DFT results

When a freestanding (100)-oriented nonpolar Pbcn ZrO$_2$ thin film with a thickness of 2 cation layers (indices in the a, b, c = 5.0, 5.6, 5.2 Å setting, adsorbate-free) is calculated with one-shot HSE06 on r2SCAN+rVV10 orbitals and geometries (remark: not checked against measurements; the Pbcn crystal isn't quite a minimum; the film left that phase as it relaxed, and what it became depends on the search; the k-mesh can miss a band edge), the average ionization potential of the two surfaces is 7.69 eV, the EA (average of both surfaces) is 1.94 eV and the theoretical VBM–CBM gap (counting any surface states) is 5.75 eV.
When a freestanding (100)-oriented Hf$_{0.5}$Zr$_{0.5}$O$_2$ thin film 6 cation layers thick, cut from the ferroelectric orthorhombic Pca2_1 phase (bare slab strained biaxially to -1.5%, with c as the polar axis and Hf planes alternating with Zr planes) is calculated with one-shot HSE06 on r2SCAN+rVV10 orbitals and geometries (remark: not checked against measurements; the k-mesh can miss a band edge), the ionisation potential at the positive polar surface is 8.31 eV, the ionization potential of the negatively polarized surface is 8.51 eV, the EA (positive polar face) is 3.10 eV, the electron affinity of the negative polar surface is 3.29 eV and the theoretical VBM–CBM gap (counting any surface states) is 5.21 eV.
We ran r2SCAN+rVV10 on a free-standing (101)-oriented anatase TiO$_2$ film (I41/amd, 4 cation layers thick) ((2×1) surface cell of 39 Å², 2 HF adsorbed per side) (remark: the same calculation in HSE06 missed its lab check; sensitive to the arrangement of H; the k-mesh can miss a band edge) and found that its IP (bulk VBM, average of both sides) is 7.85 eV.
When a free-standing HfO$_2$ slab (parent phase: monoclinic P21/c, orientation: (-111), cation layers: 6) (uncovered surfaces) is calculated with r2SCAN+rVV10 (remark: the same calculation in HSE06 missed its lab check; the k-mesh can miss a band edge), the IP (bulk VBM, average of both sides) is 7.29 eV.
When a substrate-free HfO$_2$ film 6 cation layers thick, cut parallel to the (101) plane of the tetragonal P42/nmc crystal (Miller indices referred to a 3.6 × 3.6 × 5.2 Å cell, clean surfaces, 2 Sm substituting for Hf and 1 O vacancy per 45 Å² cell, dopants in the central layers) is calculated with r2SCAN+rVV10 (remark: not checked against measurements; the doped film is only metastable; the k-mesh can miss a band edge; 4f levels left out), the ionization energy of the surface with the higher vacuum level is 7.15 eV, the IE (lower-E$_{vac}$ face) is 6.70 eV, the electron affinity χ on the side with the higher vacuum level is 2.91 eV, the E$_{vac}$ − E$_{CBM}$ on the side where the vacuum level is lower is 2.46 eV and the theoretical VBM–CBM gap (counting any surface states) is 4.24 eV.